crystal  system  functional  remark  result
8-formula-unit SrZrO3 perovskite supercell with 6 Ba substituted for Sr  one quasi-random cell, stress-free, space group P21/m  PBEsol  not checked against measurements  lowest non-acoustic phonon frequency at the gamma point (40-atom cell, LO-TO splitting omitted) 38 1/cm; ω_max(Γ) (optical modes, 40-atom cell, no LO-TO splitting) 786 1/cm
Ruddlesden-Popper Ba3Zr2O7  (001) film at 0% biaxial strain, space group Cmcm  PBEsol  not checked against measurements; functionals give different space groups  lowest non-acoustic phonon frequency at the gamma point (24-atom cell, LO-TO splitting omitted) 45 1/cm; ω_max(Γ) (optical modes, 24-atom cell, no LO-TO splitting) 776 1/cm
BaTiO3 with the perovskite structure  (110) film at -2% biaxial strain, space group Amm2  PBEsol  not checked against measurements  lowest non-acoustic phonon frequency at the gamma point (20-atom cell, LO-TO splitting omitted) 105 1/cm; ω_max(Γ) (optical modes, 20-atom cell, no LO-TO splitting) 787 1/cm
perovskite-phase SrTiO3 with 1 calcium substituted for titanium and 1 oxygen vacancy for every 4 formula units  lowest arrangement found, stress-free, space group Cm  PBEsol  not checked against measurements; the perovskite cell is partly reconstructed  lowest non-acoustic phonon frequency at the gamma point (19-atom cell, LO-TO splitting omitted) 86 1/cm; ω_max(Γ) (optical modes, 19-atom cell, no LO-TO splitting) 799 1/cm